DFT (PBEsol) predicts that Pb4SnTe5 in R-3m (-3% biaxial strain in the (0001) plane) has an energy relative to the unstrained cell of 12.07 meV/atom and a mean in-plane stress, positive in tension of -1.890 GPa.
r2SCAN meta-GGA predicts that C5Sn3 in R3m has a volume of 14 Å³ per atom.
HSE06 hybrid DFT predicts that ZrTiVN3 in P312 has a formation energy of -1.5 eV per atom.
HSE06 hybrid DFT predicts that Cd2SiSeS3 in P1 (on the lattice of Hg2SiSeS3) has a calculated band gap of 2.8 eV.
PET-OMAD-S (machine-learned potential) predicts that W2Al2S3O5 in P1 has a bulk modulus of 151 GPa.
r2SCAN meta-GGA gives NiBi2 in C2/m (at 0.5 GPa) a volume of 24 Å³ per atom.
rev-vdW-DF2 gives PtS2Cl2 in C2/m (remark: without LO-TO splitting) a highest zone-center phonon of 427 cm⁻¹.
DFT-LDA predicts that ordered In0.25Al0.75As0.25Sb0.75 in P3m1 has a volume of 28 Å³ per atom.